Relaxed structures from a DFT study of W on Si's site at the Si core of the basal 30° Shockley partial in SiC (P63mc)

They can include metastable forms and reference structures, such as a clean host or a free molecule. Learned potentials proposed many of the starting structures, and made any amorphous part.

The defect in the perfect supercell (C448Si447W, charge +1, net moment 1 μB), relaxed in r2SCAN:
896
Lattice="18.6574 -20.1532 -1.5388 18.6574 20.1532 1.5388 0 0 12.3107" pbc="T T T"
Si 17.747 -17.609 0.034
C 17.761 -15.727 0.01
Si 15.982 -15.106 0.004
Si 21.326 -15.113 0.005
C 15.989 -13.223 0.001
C 21.322 -13.228 0.001
Si 14.211 -12.592 0.001
Si 19.546 -12.594 0.001
Si 24.878 -12.595 0.001
C 14.214 -10.7 0
C 19.546 -10.702 0
C 24.876 -10.702 0
Si 10.661 -10.077 0
Si 15.991 -10.076 0.001
Si 21.323 -10.077 0
Si 26.654 -10.078 0
C 10.663 -8.189 0
C 15.993 -8.189 0
C 21.323 -8.19 0
C 26.653 -8.189 0
Si 7.111 -7.561 0
Si 12.44 -7.558 0
Si 17.769 -7.557 0
Si 23.099 -7.558 0
Si 28.429 -7.559 0
C 7.112 -5.665 0
C 12.441 -5.663 0
C 17.77 -5.664 0
C 23.099 -5.664 0
C 28.428 -5.664 -0.001
Si 5.338 -5.045 0
Si 10.665 -5.04 0
Si 15.994 -5.039 0
Si 21.322 -5.039 0
Si 26.651 -5.04 0
Si 31.979 -5.042 -0.001
C 5.338 -3.154 0
C 10.665 -3.151 0
C 15.994 -3.151 0
C 21.322 -3.151 0
C 26.651 -3.151 -0.001
C 31.979 -3.149 -0.001
Si 3.567 -2.528 0
Si 8.891 -2.521 0
Si 14.218 -2.52 0
Si 19.546 -2.52 0
Si 24.873 -2.52 0
Si 30.198 -2.52 -0.001
C 3.57 -0.628 0
C 8.891 -0.626 0
C 14.217 -0.625 0
C 19.546 -0.625 0
C 24.873 -0.625 0
C 30.197 -0.625 -0.001
C 35.398 -0.64 -0.013
Si 5.352 -0.001 0
Si 10.668 -0.001 0
Si 15.994 -0.001 0
Si 21.321 -0.001 0
Si 26.647 -0.001 0
C 18.658 -18.265 1.547
Si 20.439 -17.63 1.545
C 15.098 -15.736 1.542
C 20.433 -15.74 1.541
Si 18.657 -15.107 1.546
C 13.324 -13.225 1.54
C 18.657 -13.224 1.541
C 23.989 -13.227 1.54
Si 16.879 -12.592 1.54
Si 22.213 -12.595 1.54
C 11.549 -10.701 1.539
C 16.88 -10.7 1.539
C 22.211 -10.702 1.539
Si 13.326 -10.076 1.539
Si 18.657 -10.076 1.54
Si 23.988 -10.077 1.539
C 7.998 -8.19 1.539
C 13.327 -8.189 1.539
C 18.658 -8.189 1.539
C 23.988 -8.19 1.539
C 29.318 -8.189 1.539
Si 9.775 -7.559 1.539
Si 15.104 -7.557 1.539
Si 20.434 -7.557 1.539
Si 25.764 -7.558 1.539
C 9.776 -5.664 1.539
C 15.105 -5.663 1.539
C 20.434 -5.664 1.539
C 25.764 -5.664 1.538
C 31.093 -5.663 1.538
Si 8.002 -5.042 1.539
Si 13.329 -5.039 1.539
Si 18.658 -5.039 1.539
Si 23.986 -5.04 1.539
Si 29.314 -5.041 1.539
C 8.002 -3.152 1.539
C 13.329 -3.151 1.539
C 18.658 -3.151 1.539
C 23.986 -3.151 1.538
C 29.315 -3.151 1.539
Si 6.229 -2.522 1.54
Si 11.555 -2.52 1.539
Si 16.882 -2.52 1.539
Si 22.209 -2.52 1.539
Si 27.536 -2.52 1.538
Si 32.857 -2.522 1.541
C 6.229 -0.626 1.541
C 11.554 -0.625 1.539
C 16.881 -0.625 1.539
C 22.209 -0.625 1.539
C 27.536 -0.625 1.539
C 32.844 -0.625 1.547
Si 8.008 -0.001 1.54
Si 13.331 -0.001 1.539
Si 18.658 -0.001 1.539
Si 23.985 -0.001 1.538
Si 29.308 0 1.539
C 2.673 1.89 1.542
C 8.001 1.888 1.54
C 13.329 1.888 1.539
C 18.658 1.887 1.539
C 23.986 1.887 1.539
C 29.314 1.888 1.539
C 34.637 1.893 1.546
Si 4.457 2.525 1.541
Si 9.779 2.519 1.539
Si 15.106 2.519 1.539
Si 20.434 2.518 1.539
Si 25.761 2.519 1.539
Si 31.087 2.522 1.54
C 4.444 4.415 1.54
C 9.775 4.414 1.539
C 15.105 4.414 1.539
C 20.434 4.413 1.539
C 25.763 4.413 1.539
C 31.092 4.415 1.539
Si 8 5.039 1.54
Si 13.328 5.037 1.539
Si 18.657 5.036 1.539
Si 23.986 5.037 1.539
Si 29.314 5.039 1.539
C 7.997 6.926 1.539
C 13.327 6.926 1.539
C 18.657 6.926 1.539
C 23.987 6.926 1.539
C 29.317 6.926 1.539
Si 11.551 7.557 1.539
Si 16.881 7.556 1.539
Si 22.211 7.555 1.539
Si 27.54 7.557 1.539
C 11.55 9.452 1.539
C 16.881 9.452 1.539
C 22.212 9.451 1.539
C 27.542 9.451 1.539
Si 13.326 10.074 1.539
Si 18.658 10.072 1.539
Si 23.989 10.072 1.539
C 13.326 11.964 1.538
C 18.658 11.965 1.539
C 23.991 11.962 1.539
Si 15.101 12.592 1.538
Si 20.435 12.591 1.539
C 15.101 14.49 1.538
C 20.435 14.493 1.539
Si 18.657 15.109 1.539
C 18.659 17.034 1.539
Si 16.848 17.602 1.538
W 18.642 20.077 1.547
Si 18.653 -20.146 1.578
C 0.976 -0.664 1.632
Si 2.733 0.009 1.56
Si 34.599 0.011 1.574
Si 17.764 -17.628 3.087
C 17.767 -15.738 3.081
Si 15.988 -15.111 3.08
Si 21.325 -15.114 3.08
C 15.991 -13.226 3.079
C 21.323 -13.228 3.079
Si 14.213 -12.593 3.078
Si 19.547 -12.592 3.08
Si 24.878 -12.595 3.078
C 14.215 -10.701 3.078
C 19.546 -10.701 3.079
C 24.876 -10.702 3.078
Si 10.661 -10.077 3.078
Si 15.992 -10.076 3.078
Si 21.323 -10.076 3.078
Si 26.653 -10.078 3.078
C 10.663 -8.189 3.078
C 15.993 -8.189 3.078
C 21.323 -8.189 3.078
C 26.652 -8.19 3.078
Si 7.111 -7.56 3.078
Si 12.44 -7.558 3.078
Si 17.769 -7.557 3.078
Si 23.099 -7.558 3.078
Si 28.428 -7.559 3.078
C 7.112 -5.665 3.078
C 12.441 -5.663 3.078
C 17.77 -5.663 3.078
C 23.099 -5.664 3.077
C 28.428 -5.664 3.077
Si 5.338 -5.044 3.079
Si 10.665 -5.04 3.078
Si 15.994 -5.039 3.078
Si 21.322 -5.039 3.078
Si 26.65 -5.04 3.077
Si 31.979 -5.043 3.078
C 5.34 -3.154 3.079
C 10.666 -3.151 3.078
C 15.994 -3.151 3.078
C 21.322 -3.151 3.077
C 26.651 -3.151 3.077
C 31.978 -3.152 3.079
Si 3.57 -2.525 3.084
Si 8.892 -2.521 3.078
Si 14.218 -2.52 3.078
Si 19.546 -2.52 3.078
Si 24.873 -2.52 3.077
Si 30.198 -2.521 3.079
C 3.585 -0.628 3.094
C 8.891 -0.626 3.079
C 14.218 -0.625 3.078
C 19.545 -0.625 3.078
C 24.873 -0.625 3.077
C 30.195 -0.625 3.08
C 35.538 -0.627 3.075
Si 5.357 0 3.086
Si 10.668 -0.001 3.078
Si 15.994 -0.001 3.078
Si 21.321 -0.001 3.077
Si 26.647 -0.001 3.078
Si 31.963 0.002 3.087
C 5.338 1.888 3.08
C 10.665 1.888 3.078
C 15.993 1.888 3.078
C 21.322 1.887 3.077
C 26.65 1.888 3.078
C 31.975 1.89 3.081
Si 7.117 2.521 3.079
Si 12.442 2.519 3.078
Si 17.77 2.518 3.078
Si 23.097 2.518 3.077
Si 28.424 2.52 3.078
Si 33.746 2.527 3.086
C 7.11 4.414 3.078
C 12.44 4.414 3.078
C 17.769 4.413 3.078
C 23.098 4.413 3.077
C 28.428 4.414 3.078
Si 5.335 5.04 3.08
Si 10.664 5.038 3.078
Si 15.993 5.037 3.078
Si 21.322 5.036 3.077
Si 26.65 5.037 3.078
Si 31.977 5.042 3.079
C 10.662 6.926 3.078
C 15.992 6.926 3.078
C 21.322 6.926 3.078
C 26.652 6.926 3.078
Si 8.886 7.557 3.078
Si 14.216 7.556 3.078
Si 19.546 7.555 3.078
Si 24.875 7.556 3.078
Si 30.204 7.559 3.078
C 8.884 9.452 3.078
C 14.215 9.452 3.078
C 19.546 9.452 3.077
C 24.877 9.451 3.078
Si 10.661 10.075 3.078
Si 15.992 10.073 3.078
Si 21.323 10.073 3.077
Si 26.654 10.074 3.078
C 15.992 11.965 3.077
C 21.324 11.964 3.077
Si 12.436 12.594 3.077
Si 17.769 12.591 3.077
Si 23.104 12.59 3.078
C 17.768 14.493 3.077
C 23.106 14.486 3.078
Si 15.986 15.104 3.079
Si 21.332 15.101 3.08
C 15.984 17 3.082
C 21.339 16.993 3.081
Si 19.569 17.593 3.108
C 18.657 -18.266 4.619
Si 20.437 -17.633 4.618
C 15.1 -15.738 4.617
C 20.434 -15.741 4.618
Si 18.658 -15.112 4.618
C 13.325 -13.226 4.617
C 18.657 -13.227 4.618
C 23.988 -13.228 4.617
Si 16.88 -12.593 4.617
Si 22.213 -12.595 4.617
C 11.55 -10.701 4.617
C 16.881 -10.701 4.617
C 22.211 -10.702 4.617
Si 13.326 -10.076 4.617
Si 18.657 -10.076 4.617
Si 23.988 -10.077 4.617
C 7.998 -8.19 4.617
C 13.328 -8.189 4.617
C 18.658 -8.189 4.617
C 23.988 -8.19 4.617
C 29.317 -8.19 4.616
Si 9.775 -7.559 4.617
Si 15.104 -7.557 4.617
Si 20.434 -7.557 4.617
Si 25.764 -7.558 4.616
C 9.776 -5.664 4.617
C 15.105 -5.663 4.617
C 20.434 -5.664 4.617
C 25.764 -5.664 4.616
C 31.093 -5.664 4.616
Si 8.001 -5.042 4.617
Si 13.329 -5.039 4.617
Si 18.658 -5.039 4.617
Si 23.986 -5.04 4.616
Si 29.314 -5.041 4.616
C 8.003 -3.152 4.617
C 13.33 -3.151 4.617
C 18.658 -3.151 4.616
C 23.986 -3.151 4.616
C 29.314 -3.152 4.617
Si 6.23 -2.522 4.619
Si 11.555 -2.52 4.617
Si 16.882 -2.52 4.617
Si 22.209 -2.52 4.616
Si 27.536 -2.52 4.617
Si 32.866 -2.522 4.616
C 0.895 -0.628 4.628
C 6.233 -0.626 4.622
C 11.555 -0.625 4.617
C 16.881 -0.625 4.617
C 22.209 -0.625 4.616
C 27.535 -0.625 4.617
C 32.868 -0.625 4.615
Si 2.678 -0.001 4.622
Si 8.009 -0.001 4.619
Si 13.331 -0.001 4.617
Si 18.658 -0.001 4.616
Si 23.984 -0.001 4.616
Si 29.308 0 4.618
Si 34.641 0.001 4.622
C 2.668 1.886 4.618
C 8.001 1.887 4.618
C 13.329 1.888 4.617
C 18.658 1.887 4.616
C 23.985 1.887 4.616
C 29.313 1.888 4.617
C 34.646 1.889 4.617
Si 4.449 2.52 4.618
Si 9.779 2.519 4.617
Si 15.106 2.519 4.617
Si 20.434 2.518 4.616
Si 25.76 2.519 4.616
Si 31.086 2.522 4.619
C 4.443 4.413 4.617
C 9.775 4.414 4.617
C 15.105 4.414 4.617
C 20.434 4.413 4.616
C 25.763 4.413 4.616
C 31.091 4.415 4.618
Si 8 5.038 4.617
Si 13.328 5.037 4.617
Si 18.657 5.036 4.616
Si 23.986 5.037 4.616
Si 29.313 5.039 4.617
C 7.997 6.926 4.617
C 13.327 6.926 4.617
C 18.657 6.926 4.616
C 23.987 6.926 4.616
C 29.317 6.927 4.617
Si 11.551 7.557 4.617
Si 16.881 7.556 4.616
Si 22.21 7.556 4.616
Si 27.54 7.557 4.617
C 11.55 9.451 4.617
C 16.88 9.452 4.616
C 22.211 9.451 4.616
C 27.542 9.452 4.617
Si 13.326 10.074 4.617
Si 18.657 10.073 4.616
Si 23.989 10.073 4.617
C 13.326 11.964 4.616
C 18.657 11.964 4.616
C 23.99 11.963 4.617
Si 15.101 12.591 4.617
Si 20.436 12.59 4.617
C 15.101 14.489 4.617
C 20.436 14.488 4.617
Si 18.657 15.101 4.621
C 18.655 16.992 4.625
Si 16.878 17.626 4.619
Si 17.764 -17.629 6.151
C 17.767 -15.739 6.157
Si 15.988 -15.111 6.155
Si 21.325 -15.114 6.155
C 15.991 -13.226 6.156
C 21.323 -13.228 6.156
Si 14.213 -12.593 6.156
Si 19.546 -12.593 6.156
Si 24.878 -12.595 6.156
C 14.215 -10.701 6.156
C 19.546 -10.701 6.156
C 24.876 -10.702 6.156
Si 10.661 -10.077 6.155
Si 15.992 -10.076 6.156
Si 21.323 -10.077 6.156
Si 26.653 -10.078 6.155
C 10.663 -8.189 6.155
C 15.993 -8.189 6.156
C 21.323 -8.19 6.156
C 26.652 -8.19 6.155
Si 7.11 -7.56 6.155
Si 12.44 -7.558 6.156
Si 17.769 -7.557 6.156
Si 23.099 -7.558 6.155
Si 28.428 -7.559 6.155
C 7.111 -5.664 6.156
C 12.441 -5.664 6.156
C 17.77 -5.663 6.155
C 23.099 -5.664 6.155
C 28.428 -5.664 6.155
Si 5.336 -5.043 6.156
Si 10.665 -5.04 6.156
Si 15.994 -5.039 6.156
Si 21.322 -5.039 6.155
Si 26.65 -5.04 6.155
Si 31.98 -5.042 6.155
C 5.336 -3.152 6.156
C 10.666 -3.152 6.156
C 15.994 -3.151 6.155
C 21.322 -3.151 6.155
C 26.65 -3.152 6.155
C 31.981 -3.151 6.154
Si 3.562 -2.523 6.156
Si 8.893 -2.521 6.156
Si 14.218 -2.52 6.156
Si 19.546 -2.52 6.155
Si 24.872 -2.52 6.155
Si 30.201 -2.52 6.154
C 3.562 -0.627 6.157
C 8.894 -0.626 6.156
C 14.218 -0.625 6.156
C 19.545 -0.625 6.155
C 24.872 -0.625 6.155
C 30.202 -0.625 6.154
C 35.537 -0.626 6.153
Si -0.002 0.001 6.156
Si 5.342 -0.002 6.156
Si 10.67 -0.001 6.156
Si 15.994 -0.001 6.155
Si 21.321 -0.001 6.155
Si 26.645 -0.001 6.155
Si 31.975 0 6.154
C 5.335 1.886 6.156
C 10.665 1.888 6.156
C 15.993 1.888 6.155
C 21.322 1.887 6.155
C 26.649 1.888 6.155
C 31.979 1.889 6.155
Si 7.114 2.519 6.156
Si 12.442 2.519 6.156
Si 17.77 2.518 6.155
Si 23.097 2.518 6.155
Si 28.423 2.52 6.155
Si 33.753 2.523 6.155
C 7.109 4.413 6.156
C 12.44 4.414 6.156
C 17.769 4.413 6.155
C 23.098 4.413 6.155
C 28.427 4.414 6.155
Si 5.334 5.039 6.156
Si 10.664 5.037 6.156
Si 15.993 5.037 6.155
Si 21.322 5.036 6.155
Si 26.649 5.038 6.155
Si 31.979 5.041 6.156
C 10.662 6.926 6.156
C 15.992 6.926 6.155
C 21.322 6.926 6.155
C 26.652 6.926 6.155
Si 8.886 7.557 6.156
Si 14.215 7.556 6.155
Si 19.546 7.555 6.155
Si 24.875 7.556 6.155
Si 30.205 7.559 6.156
C 8.884 9.451 6.155
C 14.215 9.451 6.155
C 19.546 9.451 6.155
C 24.877 9.451 6.155
Si 10.661 10.075 6.155
Si 15.991 10.072 6.155
Si 21.323 10.072 6.155
Si 26.654 10.075 6.156
C 15.991 11.963 6.155
C 21.324 11.963 6.155
Si 12.436 12.593 6.155
Si 17.768 12.589 6.156
Si 23.102 12.592 6.156
C 17.767 14.486 6.157
C 23.102 14.489 6.155
Si 15.989 15.109 6.156
Si 21.327 15.109 6.156
C 15.99 17.001 6.155
C 21.327 17.002 6.156
Si 19.551 17.626 6.161
Si 18.652 -20.148 7.658
C 18.658 -18.267 7.693
Si 20.438 -17.632 7.691
C 15.098 -15.736 7.693
C 20.433 -15.741 7.695
Si 18.657 -15.109 7.692
C 13.324 -13.225 7.694
C 18.657 -13.226 7.695
C 23.988 -13.228 7.695
Si 16.879 -12.593 7.694
Si 22.212 -12.595 7.695
C 11.549 -10.701 7.694
C 16.88 -10.701 7.695
C 22.211 -10.702 7.695
Si 13.326 -10.076 7.694
Si 18.657 -10.076 7.695
Si 23.988 -10.077 7.694
C 7.998 -8.19 7.694
C 13.328 -8.189 7.694
C 18.658 -8.189 7.695
C 23.987 -8.19 7.694
C 29.317 -8.19 7.694
Si 9.775 -7.559 7.694
Si 15.104 -7.557 7.694
Si 20.434 -7.557 7.694
Si 25.764 -7.559 7.694
C 9.776 -5.664 7.694
C 15.105 -5.663 7.694
C 20.434 -5.664 7.694
C 25.764 -5.664 7.694
C 31.093 -5.664 7.693
Si 8.001 -5.042 7.694
Si 13.329 -5.039 7.694
Si 18.658 -5.039 7.694
Si 23.986 -5.04 7.694
Si 29.314 -5.041 7.693
C 8.002 -3.152 7.694
C 13.33 -3.151 7.694
C 18.658 -3.151 7.694
C 23.986 -3.151 7.694
C 29.314 -3.152 7.692
Si 6.229 -2.522 7.693
Si 11.555 -2.52 7.695
Si 16.882 -2.52 7.694
Si 22.209 -2.52 7.694
Si 27.536 -2.52 7.693
Si 32.866 -2.522 7.692
C 0.894 -0.63 7.684
C 6.231 -0.627 7.692
C 11.555 -0.625 7.695
C 16.881 -0.625 7.694
C 22.209 -0.625 7.694
C 27.535 -0.625 7.692
C 32.867 -0.625 7.692
Si 2.676 -0.002 7.691
Si 8.008 -0.001 7.693
Si 13.331 -0.001 7.695
Si 18.658 -0.001 7.694
Si 23.984 -0.001 7.694
Si 29.307 0 7.69
Si 34.64 0.001 7.685
C 2.668 1.885 7.696
C 8.001 1.887 7.694
C 13.329 1.888 7.694
C 18.658 1.887 7.694
C 23.985 1.887 7.694
C 29.313 1.888 7.693
C 34.646 1.888 7.693
Si 4.448 2.52 7.694
Si 9.779 2.519 7.694
Si 15.106 2.519 7.694
Si 20.434 2.518 7.694
Si 25.76 2.519 7.694
Si 31.086 2.523 7.691
C 4.443 4.412 7.695
C 9.775 4.413 7.694
C 15.105 4.414 7.694
C 20.434 4.413 7.694
C 25.763 4.413 7.694
C 31.091 4.415 7.694
Si 7.999 5.038 7.694
Si 13.328 5.037 7.694
Si 18.657 5.036 7.694
Si 23.986 5.037 7.694
Si 29.313 5.039 7.694
C 7.997 6.926 7.695
C 13.327 6.926 7.694
C 18.657 6.926 7.694
C 23.987 6.926 7.694
C 29.317 6.927 7.694
Si 11.551 7.557 7.694
Si 16.881 7.555 7.694
Si 22.211 7.555 7.694
Si 27.54 7.557 7.694
C 11.549 9.451 7.694
C 16.88 9.451 7.694
C 22.212 9.451 7.694
C 27.542 9.452 7.694
Si 13.326 10.073 7.694
Si 18.658 10.072 7.694
Si 23.989 10.073 7.694
C 13.325 11.963 7.694
C 18.658 11.962 7.694
C 23.99 11.963 7.694
Si 15.101 12.592 7.694
Si 20.435 12.591 7.694
C 15.101 14.489 7.693
C 20.435 14.488 7.694
Si 18.657 15.106 7.694
C 18.657 16.998 7.693
Si 16.879 17.63 7.693
Si 17.751 -17.616 9.209
C 17.762 -15.732 9.231
Si 15.983 -15.108 9.232
Si 21.325 -15.113 9.231
C 15.989 -13.225 9.233
C 21.322 -13.228 9.234
Si 14.211 -12.593 9.233
Si 19.545 -12.594 9.234
Si 24.878 -12.595 9.233
C 14.215 -10.7 9.233
C 19.546 -10.702 9.234
C 24.876 -10.702 9.233
Si 10.661 -10.077 9.233
Si 15.991 -10.076 9.233
Si 21.323 -10.077 9.234
Si 26.653 -10.078 9.233
C 10.663 -8.189 9.233
C 15.993 -8.189 9.233
C 21.323 -8.19 9.233
C 26.652 -8.19 9.233
Si 7.111 -7.561 9.233
Si 12.44 -7.558 9.233
Si 17.769 -7.557 9.233
Si 23.099 -7.558 9.233
Si 28.428 -7.559 9.233
C 7.112 -5.665 9.233
C 12.441 -5.663 9.233
C 17.77 -5.664 9.233
C 23.099 -5.664 9.233
C 28.428 -5.664 9.232
Si 5.338 -5.045 9.232
Si 10.665 -5.04 9.233
Si 15.994 -5.039 9.233
Si 21.322 -5.039 9.233
Si 26.65 -5.04 9.232
Si 31.978 -5.043 9.231
C 5.34 -3.154 9.232
C 10.666 -3.151 9.233
C 15.994 -3.151 9.233
C 21.322 -3.151 9.233
C 26.651 -3.151 9.232
C 31.978 -3.152 9.229
Si 3.569 -2.527 9.228
Si 8.892 -2.521 9.233
Si 14.218 -2.52 9.233
Si 19.546 -2.52 9.233
Si 24.873 -2.52 9.232
Si 30.198 -2.521 9.23
C 3.579 -0.63 9.221
C 8.891 -0.626 9.233
C 14.218 -0.625 9.233
C 19.545 -0.625 9.233
C 24.873 -0.625 9.232
C 30.193 -0.625 9.228
C 35.536 -0.627 9.228
Si 5.353 -0.001 9.228
Si 10.668 -0.001 9.233
Si 15.994 -0.001 9.233
Si 21.321 -0.001 9.233
Si 26.647 -0.001 9.232
Si 31.96 0.002 9.22
C 5.336 1.887 9.233
C 10.665 1.887 9.233
C 15.993 1.888 9.233
C 21.322 1.887 9.233
C 26.65 1.888 9.232
C 31.976 1.89 9.229
Si 7.115 2.52 9.233
Si 12.442 2.519 9.233
Si 17.77 2.518 9.233
Si 23.097 2.518 9.233
Si 28.424 2.52 9.232
Si 33.747 2.528 9.225
C 7.109 4.413 9.234
C 12.44 4.413 9.233
C 17.769 4.413 9.233
C 23.098 4.413 9.233
C 28.428 4.414 9.233
Si 5.334 5.039 9.233
Si 10.664 5.037 9.233
Si 15.993 5.037 9.233
Si 21.322 5.036 9.233
Si 26.65 5.037 9.233
Si 31.977 5.042 9.232
C 10.662 6.926 9.233
C 15.992 6.926 9.233
C 21.322 6.926 9.233
C 26.652 6.926 9.233
Si 8.886 7.557 9.233
Si 14.215 7.556 9.233
Si 19.546 7.555 9.233
Si 24.875 7.556 9.233
Si 30.204 7.559 9.233
C 8.884 9.451 9.233
C 14.215 9.451 9.233
C 19.546 9.451 9.233
C 24.877 9.451 9.233
Si 10.661 10.075 9.233
Si 15.991 10.072 9.233
Si 21.323 10.072 9.233
Si 26.654 10.074 9.233
C 15.991 11.962 9.232
C 21.324 11.963 9.232
Si 12.436 12.593 9.232
Si 17.767 12.588 9.231
Si 23.102 12.592 9.233
C 17.766 14.484 9.23
C 23.102 14.488 9.233
Si 15.989 15.109 9.231
Si 21.327 15.108 9.232
C 15.989 17.001 9.231
C 21.326 17 9.233
Si 19.55 17.625 9.227
C 0.96 -0.681 10.683
Si 34.593 0.013 10.727
C 18.632 -18.217 10.785
Si 20.456 -17.627 10.773
C 15.101 -15.737 10.773
C 20.432 -15.74 10.774
Si 18.652 -15.112 10.775
C 13.325 -13.226 10.772
C 18.656 -13.228 10.773
C 23.989 -13.227 10.772
Si 16.878 -12.593 10.773
Si 22.212 -12.595 10.773
C 11.549 -10.701 10.772
C 16.88 -10.701 10.772
C 22.211 -10.702 10.772
Si 13.326 -10.076 10.772
Si 18.657 -10.076 10.773
Si 23.988 -10.077 10.772
C 7.998 -8.19 10.772
C 13.327 -8.188 10.772
C 18.658 -8.189 10.772
C 23.987 -8.19 10.772
C 29.318 -8.189 10.772
Si 9.775 -7.559 10.772
Si 15.104 -7.557 10.772
Si 20.434 -7.557 10.772
Si 25.764 -7.558 10.772
C 9.776 -5.664 10.772
C 15.105 -5.663 10.772
C 20.434 -5.664 10.772
C 25.764 -5.664 10.771
C 31.093 -5.663 10.771
Si 8.002 -5.042 10.772
Si 13.329 -5.039 10.772
Si 18.658 -5.039 10.772
Si 23.986 -5.04 10.772
Si 29.315 -5.041 10.771
C 8.002 -3.152 10.772
C 13.329 -3.151 10.772
C 18.658 -3.151 10.772
C 23.986 -3.151 10.771
C 29.315 -3.151 10.771
Si 6.229 -2.523 10.771
Si 11.555 -2.52 10.772
Si 16.882 -2.52 10.772
Si 22.21 -2.52 10.772
Si 27.536 -2.52 10.771
Si 32.856 -2.521 10.766
C 6.23 -0.627 10.771
C 11.554 -0.625 10.772
C 16.881 -0.625 10.772
C 22.209 -0.625 10.772
C 27.536 -0.625 10.771
C 32.839 -0.625 10.757
Si 2.72 0.005 10.755
Si 8.008 -0.001 10.772
Si 13.331 -0.001 10.772
Si 18.658 -0.001 10.772
Si 23.985 -0.001 10.771
Si 29.308 0 10.77
C 2.669 1.886 10.771
C 8.001 1.887 10.772
C 13.329 1.888 10.772
C 18.658 1.887 10.772
C 23.986 1.887 10.772
C 29.314 1.888 10.771
C 34.638 1.894 10.765
Si 4.455 2.523 10.772
Si 9.779 2.519 10.772
Si 15.106 2.519 10.772
Si 20.434 2.518 10.772
Si 25.761 2.519 10.771
Si 31.087 2.522 10.77
C 4.443 4.414 10.773
C 9.775 4.413 10.772
C 15.105 4.413 10.772
C 20.434 4.413 10.772
C 25.763 4.413 10.772
C 31.093 4.415 10.772
Si 8 5.038 10.772
Si 13.328 5.037 10.772
Si 18.657 5.036 10.772
Si 23.986 5.037 10.772
Si 29.314 5.039 10.772
C 7.997 6.926 10.772
C 13.327 6.926 10.772
C 18.657 6.926 10.772
C 23.987 6.926 10.772
C 29.317 6.926 10.772
Si 11.551 7.557 10.772
Si 16.881 7.555 10.772
Si 22.211 7.556 10.772
Si 27.54 7.557 10.772
C 11.55 9.451 10.772
C 16.88 9.451 10.772
C 22.211 9.451 10.772
C 27.542 9.451 10.772
Si 13.326 10.074 10.772
Si 18.657 10.072 10.772
Si 23.989 10.073 10.771
C 13.325 11.964 10.771
C 18.657 11.964 10.772
C 23.99 11.962 10.771
Si 15.101 12.591 10.771
Si 20.436 12.589 10.771
C 15.101 14.489 10.77
C 20.436 14.486 10.771
Si 18.656 15.098 10.765
C 18.653 16.987 10.76
Si 16.877 17.626 10.766
Si 31.965 0.002 12.309
C 5.336 1.887 12.311
C 10.665 1.887 12.311
C 15.993 1.888 12.311
C 21.322 1.888 12.31
C 26.65 1.888 12.31
C 31.978 1.889 12.31
Si 7.117 2.52 12.311
Si 12.442 2.519 12.311
Si 17.77 2.518 12.311
Si 23.097 2.518 12.31
Si 28.424 2.52 12.31
Si 33.748 2.526 12.311
C 7.11 4.414 12.311
C 12.44 4.413 12.311
C 17.769 4.413 12.311
C 23.099 4.413 12.31
C 28.428 4.414 12.311
Si 5.335 5.04 12.311
Si 10.664 5.037 12.311
Si 15.993 5.037 12.311
Si 21.322 5.036 12.31
Si 26.65 5.037 12.311
Si 31.978 5.041 12.311
C 10.662 6.926 12.311
C 15.992 6.926 12.311
C 21.322 6.926 12.311
C 26.652 6.926 12.311
Si 8.886 7.557 12.311
Si 14.216 7.556 12.311
Si 19.546 7.555 12.31
Si 24.875 7.556 12.31
Si 30.204 7.559 12.311
C 8.884 9.452 12.311
C 14.215 9.452 12.311
C 19.546 9.452 12.311
C 24.877 9.451 12.31
Si 10.661 10.075 12.311
Si 15.992 10.073 12.31
Si 21.323 10.073 12.311
Si 26.654 10.074 12.311
C 15.992 11.965 12.31
C 21.324 11.964 12.311
Si 12.436 12.593 12.31
Si 17.769 12.591 12.311
Si 23.104 12.589 12.311
C 17.768 14.493 12.311
C 23.106 14.484 12.311
Si 15.986 15.104 12.308
Si 21.333 15.099 12.308
C 15.983 17 12.304
C 21.34 16.988 12.308
Si 19.569 17.585 12.276
